According to r2SCAN+U, Mg₂MnWO₆ (R3) has a one-dimensional rms displacement of Mg atoms at 0 K of 0.050 angstrom, a one-dimensional rms displacement of Mn atoms at 0 K of 0.043 angstrom, a one-dimensional rms displacement of W atoms at 0 K of 0.027 angstrom and a one-dimensional rms displacement of O atoms at 0 K of 0.054 angstrom.

According to r2SCAN meta-GGA, Mg₃MnN₃ (Cmcm) has a Neel temperature of 53 K.

At the HSE06 with spin–orbit coupling level, Nb₂FePtSn₂ (I-42d) shows an undoped electrical conductivity over relaxation time at 600 K of 0.00044 ×10¹⁸ per Ω m s and an undoped electrical conductivity over relaxation time at 900 K of 0.023 ×10¹⁸ per Ω m s.

According to HSE06 with a spin-orbit shift, a vertical bismuth telluride/tin monosulfide heterostructure of monolayers (remark: unreliable, as it has next to no gap) has a calculated band gap of SnS of 2.126 eV and a calculated band gap of Bi₂Te₃ of 0.439 eV.

At the r2SCAN meta-GGA level, a Va_Al⁰ center in Fe₄Al₃B₂ (P4/mmm) (Wyckoff position 4o (0.16, 0.5, 0.5), under Al-rich conditions) (remark: ends as Fe on Al's site beside a vacancy of Fe) shows an E_f of 2.06 eV.

According to r2SCAN meta-GGA, CsK2HgF6 (P21/c) has an electric field gradient Vzz at Hg of -18.6 ×10²¹ V/m², an electric field gradient asymmetry η at the mercury nucleus of 0.26, an absolute value of eQV_zz/h at the mercury nucleus of 174 MHz and a highest Hg NQR frequency of 88.1 MHz.

According to r2SCAN+rVV10, CsSrNpBr₆ (Cc) has an on-site magnetic moment m_Np of 3.76 Bohr magnetons.

At the r2SCAN+rVV10 level, AgAlSnSe₄ (I-4) shows a one-dimensional rms displacement of Ag atoms at 0 K of 0.053 angstrom, a one-dimensional rms displacement of Al atoms at 0 K of 0.055 angstrom, a one-dimensional rms displacement of Sn atoms at 0 K of 0.040 angstrom and a one-dimensional rms displacement of Se atoms at 0 K of 0.047 angstrom.

According to r2SCAN meta-GGA, ScHfZn₂ (P4/mmm) has a nearest-neighbour Hf–Zn distance of 2.86 angstrom and a nearest-neighbour Sc–Zn distance of 2.86 angstrom.

According to r2SCAN with HSE06 band edges, a Na_Ba center in NaBa₃TaO₆ (R-3c) (growth conditions giving the lowest defect formation energy) has an E_form (EF at midgap) of 0.09 eV.

At the HSE06 with spin–orbit coupling level, electrons in Cs2AgNbS4 (Fddd) shows a maximum PF/τ at 600 K of 16 ×10¹⁰ W/(m K² s) and a maximum PF/τ at 900 K of 17 ×10¹⁰ W/(m K² s).

At the HSE06 with spin–orbit coupling level, LaSiP₃ (P2₁/c) shows a Seebeck coefficient S of the undoped material at 600 K of -245 μV/K.

According to r2SCAN+rVV10, P-62m TaN(11-20) on I4/mmm Ba3In2O6(001) has a dipole-induced potential shift at the interface of 2.44 eV.

At the r2SCAN with spin–orbit coupling level, Sc₃MnNi₂ (P4/mmm) shows an orbital moment of Mn for a-axis magnetisation of 0.007 Bohr magnetons, an orbital moment of Ni for a-axis magnetisation of 0.018 Bohr magnetons and a μ_orb of Mn (spins ∥ c) of 0.012 Bohr magnetons.

At the r2SCAN with HSE06 band edges level, a Va_O center in NdMoO₄Br (P-1) (Wyckoff position 2i (0.18, 0.51, 0.46)) (remark: 4f levels left out) shows a trap depth Ec − Et (0/1+) of 0.52 eV.

According to r2SCAN with spin–orbit coupling, NbMnP (Pnma) has a μ_orb of Mn (spins ∥ c) of 0.033 Bohr magnetons and an orbital moment of Mn for a-axis magnetisation of 0.031 Bohr magnetons.

At the r2SCAN with spin–orbit coupling level, MnCoRh₂ (P4/mmm) shows a magnetic anisotropy constant K of 1.29 MJ/m³, an anisotropy energy E_ani of 0.22 meV per magnetic atom, a magnetocrystalline anisotropy field μ₀H_A of 1.9 T, a κ (magnetic hardness) of 0.73 and an upper bound on (BH)_max of 608 kJ/m³.

According to r2SCAN meta-GGA, CaPtZn₁₁ (C2/m) has an elastic anisotropy index Aᵁ of 0.84.

According to r2SCAN with HSE06 band edges, interstitial Al in GaAlP2 (I-42d) has a zero-phonon transition energy for electron capture by the q = +3 defect of 1.41 eV, a relaxation energy E_rel (electron capture, initial charge +3) of 0.08 eV, a free-to-bound emission peak (radiative electron capture, initial q = +3) of 1.33 eV and an emission FWHM at 300 K for electron capture in charge state +3 of 0.15 eV.

According to r2SCAN with spin–orbit coupling, MnRhCuZn (I-4m2) has a magnetic anisotropy constant K of -0.12 MJ/m³ and an anisotropy energy E_ani of -0.039 meV per magnetic atom.

According to r2SCAN with spin–orbit coupling, FeAgZn6 (P4/mmm) has a magnetic anisotropy constant K of -0.15 MJ/m³ and an anisotropy energy E_ani of -0.10 meV per magnetic atom.

According to r2SCAN with spin–orbit coupling, Ti5Mn4Ru (P4/mmm) has a magnetic anisotropy constant K of -0.11 MJ/m³ and an anisotropy energy E_ani of -0.024 meV per magnetic atom.

At the r2SCAN meta-GGA level, BaPtAgSn₂ (P4/nmm) shows an electric field gradient Vzz at Pt of -2.75 ×10²¹ V/m² and an electric field gradient asymmetry η at the platinum nucleus of 0.00.

According to r2SCAN meta-GGA, RbZn(HSeO₃)₂Cl (P2/c) (temp. 300 K) has a heat-capacity-weighted anharmonic linewidth (% of frequency) of 3.8.